Computed values

With PBEsol, we obtain for tetragonal Sr3In2O6 (I4/mmm) an enthalpy of formation of -2.26 eV per atom.
Calculations on triclinic Ba3As2P4N8O6 (P-1) with SevenNet-0 (machine-learned potential) yield a shear modulus (VRH average) of 38.71 GPa, a Young's modulus (Voigt–Reuss–Hill average) of 97.91 GPa, a maximum phonon frequency at Γ (simulation cell) of 1118 cm-1, a formation energy referenced to the P-3 phases of Ba3P6N8O6 and Ba3As6N8O6 of -3.403 meV atom⁻¹, a Poisson's ratio (Voigt–Reuss–Hill average) of 0.265 and a v_L (polycrystal) of 5.170 km/s.
Calculations on tetragonal K2MgCdSb2 (P-4m2) with PBEsol (remark: without LO-TO splitting) yield a highest-frequency Γ mode without LO–TO splitting of 238 cm-1.
With PET-MAD-S 1.6 (machine-learned potential), we obtain for rhombohedral InGa5ScP7 (R3m) (remark: without LO-TO splitting) a highest-frequency Γ mode without LO–TO splitting of 396 cm-1.
Calculations on tetragonal HfZrMoIr (P4mm) with LDA (remark: doubtful: it includes the strain energy of another functional's geometry) yield an enthalpy of formation of -0.48 eV per atom.
With rVV10, we obtain for SnPb2O4 (P1) (+4.5% biaxial strain in the (001) plane) (remark: without LO-TO splitting) a highest-frequency Γ mode without LO–TO splitting of 570 cm-1.
Calculations on tetragonal SrAuZn2Ga (I4mm) with r2SCAN+rVV10+SOC yield an average DOS within approximately ±0.2 eV of the Fermi level of 0.455 states/eV per atom.
Calculations on tetragonal potassium azide (P4/mmm) with PET-MAD-S 1.6 (machine-learned potential) yield an enthalpy of formation of -0.22 eV per atom. As measured, KN3 (I4/mcm) has a formation enthalpy of -0.33 kcal/mol.
Calculations on Fr2CaCl4 (I4/mmm) with LDA+SOC (remark: doubtful: it includes the strain energy of another functional's geometry) yield an enthalpy of formation of -2.33 eV per atom.
Calculations on orthorhombic RbCN (Pmmn) with vdW-DF-cx yield a shear modulus (VRH average) of 5.01 GPa, a Young's modulus (Voigt–Reuss–Hill average) of 13.69 GPa, a Poisson's ratio (Voigt–Reuss–Hill average) of 0.365, a v_L (polycrystal) of 3.141 km/s and a polycrystalline transverse sound velocity of 1.448 km/s.
With BEEF-vdW, we obtain for monoclinic K2PbHfTe4 (P2/m) a cell volume per atom of 36.7 Å3/atom.
Calculations on InGa2N3 (I-4m2) (-1.5% uniaxial strain along [001]) with r2SCAN yield a cell volume per atom of 12.7 Å3/atom.
Calculations on hexagonal LaIrNi (P-6m2) with HSE06 (remark: doubtful: it includes the strain energy of another functional's geometry) yield an enthalpy of formation of -0.50 eV per atom.
Calculations on Mg3PdAl3Ge2 (P-62m) with PET-MAD-S 1.6 (machine-learned potential) yield a shear modulus (VRH average) of 35.93 GPa, a Young's modulus (Voigt–Reuss–Hill average) of 92.11 GPa, a C11 of 113.8 GPa, a C12 of 40.69 GPa, a C13 of 50.15 GPa and a C33 of 125.6 GPa.
Calculations on kesterite Ag2ZnSnTe4 with GW (G0W0 from HSE06) yield a calculated VBM–CBM gap of 0.98 eV.
Calculations on tetragonal LiYTe2 (I4_1/amd) with r2SCAN+D3(BJ)-ATM (remark: without LO-TO splitting) yield a highest-frequency Γ mode without LO–TO splitting of 166 cm-1.
Calculations on Zr2Ti2CoIrSi4 (C222) with r2SCAN yield a total magnetic moment per atom of 0.21 μ_B/atom.
Calculations on monoclinic Cd2Si2PSbAs2 (C2) with r2SCAN yield a m_e* of 0.12 m₀.
With revTPSS, we obtain for trigonal CsZnInBr6 (P312) (remark: doubtful: it includes the strain energy of another functional's geometry) an enthalpy of formation of -1.16 eV per atom.
Calculations on rhombohedral ZnSnBi2 (R3m) with r2SCAN (remark: without LO-TO splitting) yield a highest-frequency Γ mode without LO–TO splitting of 179 cm-1.
With PBEsol, we obtain for tetragonal BaCrNiAs2 (I-4m2) ((100) in-plane biaxial strain of +3.6%) (remark: without LO-TO splitting) a highest-frequency Γ mode without LO–TO splitting of 291 cm-1.
Calculations on CaMn2P2 (P-3m1) (-1.5% uniaxial strain along [0001]) with r2SCAN yield a lowest zone-centre optic mode frequency (negative when imaginary) of 134.3 cm-1.
Calculations on hexagonal Ti6InGe (P-6m2) with MACE-MPA-0 (machine-learned potential) yield a lowest zone-centre optic mode frequency (negative when imaginary) of 97.38 cm-1.
With LDA, we obtain for trigonal K6O2S (P-31m) (remark: without LO-TO splitting) a highest-frequency Γ mode without LO–TO splitting of 315 cm-1.